With r2SCAN, we obtain for Sc10TaGe5 in C2/m (dopants close together) a DOS within ~0.4 eV of E_F of 0.753 states/eV per atom and a pair interaction energy (negative = attractive) of -0.299 eV.